Calculated properties

Mn-Co-In-Ga compound MnCo4InGa2 (Pmmm) / LDA / density of states within about 0.2 eV of the Fermi level 0.650 states/eV per atom / spin polarisation near the Fermi level 36.90 % / largest spin moment on one atom 3.100 μB
Ba-Sr-Mg compound BaSr2Mg (P4mm) / OFR2 / density of states within about 0.2 eV of the Fermi level 1.171 states/eV per atom / mean Fermi velocity 2.552 10⁵ m/s
hafnium vanadium silicide (HfV2Si6) (C222) / HSE06 / density of states within about 0.2 eV of the Fermi level 0.218 states/eV per atom
chromium copper telluride (CrCuTe4) (P2/m) / r2SCAN+rVV10 / density of states within about 0.2 eV of the Fermi level 0.303 states/eV per atom / spin polarisation near the Fermi level -20.31 % / largest spin moment on one atom 3.131 μB
yttrium gallium selenide (Y3GaSe2) (Immm) / PBEsol / density of states within about 0.2 eV of the Fermi level 0.229 states/eV per atom / shear modulus (Hill average) 45.50 GPa / Young's modulus (Hill average) 113.9 GPa / Poisson's ratio (Hill average) 0.252 / longitudinal speed of sound in a polycrystal 4.863 km/s / transverse speed of sound in a polycrystal 2.802 km/s
nickel copper telluride (NiCuTe) (F-43m) / rMS-RPBEl / density of states within about 0.2 eV of the Fermi level 0.500 states/eV per atom / mean Fermi velocity 6.186 10⁵ m/s
Zr-Ir-Co-Al compound ZrIrCoAl (F-43m), +2.4% biaxial strain in the (001) plane / PBEsol+SOC / density of states within about 0.2 eV of the Fermi level 0.402 states/eV per atom / largest spin moment on one atom 0.965 μB / largest orbital moment on one atom, in size 0.023 μB
Ni3Al (I4/mmm) / HSE06 / density of states within about 0.2 eV of the Fermi level 0.457 states/eV per atom / mean Fermi velocity 4.495 10⁵ m/s
calcium indium germanide (CaInGe) (C2/m) / HSE06 / density of states within about 0.2 eV of the Fermi level 0.231 states/eV per atom
In2TeS (R3m) / PBEsol / density of states within about 0.2 eV of the Fermi level 0.228 states/eV per atom / mean Fermi velocity 6.289 10⁵ m/s
Hf-Ag compound HfAg5 (P4/mmm) / r2SCAN+rVV10 / density of states within about 0.2 eV of the Fermi level 0.522 states/eV per atom
Nb4AlGeC2 (P-6m2) / LDA / density of states within about 0.2 eV of the Fermi level 0.387 states/eV per atom